First-principles data

| formula | case | theory | remark | bond length averaged over the stretching bonds [Å] |
|---|---|---|---|---|
| amorphous SiO₂ surface with 4.1 OH groups per nm² | band of the C-C stretch of CH bonded to two C and Hf (the lower in wavenumber of 2 such; one mode per cell) at the reacting site before the step O-H* + O-Hf(C5H5)(NMe2)2* → (O)2Hf(C5H5)(NMe2)* + HNMe2 (earlier: HfCp(NMe2)3 binds at O-H and loses NMe2 as HNMe2), 1.5 nm² surface cell | DFT-PBEsol | one small patch, and a learned potential made the glass | 1.419 |